| crystal | symmetry | system | method | remark | result | experimental value |
|---|---|---|---|---|---|---|
| ordered HgS0.2Te0.8 | Imm2 | ε_biax = +2% in the (010) plane | GAM | - | strain energy Es 4.160 meV per atom; avg. in-plane stress (+ = tension) 0.965 GPa | - |
| HfZrO4 | Cmmm | - | WC | - | ΔHf -3.50 eV per atom | - |
| Ti5Nb4Al | P4/mmm | - | DFT-PBEsol | - | density of states within about 0.2 eV of the Fermi energy 1.632 states/eV per atom | - |
| C8H10N2O6 | P1 | +2.4% axial strain along [100] at fixed cross-section | r²SCAN+D3(BJ) | doubtful | conduction-band effective mass 5.15 m_e | - |
| CsRbH2Cl4 | I422 | - | DFT-PBEsol | - | ΔHf -1.36 eV per atom | - |
| LaRhSi2 | Cmcm | +1% uniaxial deformation along [010] | DFT-PBEsol | - | theoretical bandgap energy 0.00 eV | unstrained LaRhSi2 (oC16 (CeNiSi2 type), Cmcm): band gap 0 eV (a metal, no gap) |
| Ag3Al4 | R-3m | - | PET-OMAD-S (machine-learned potential) | - | ΔHf -0.06 eV per atom | - |
| Sn5SiGe6 | P3m1 | ε_biax = -2% in the (0001) plane | DFT-PBEsol | - | atomic volume 26.5 Å^3/atom | - |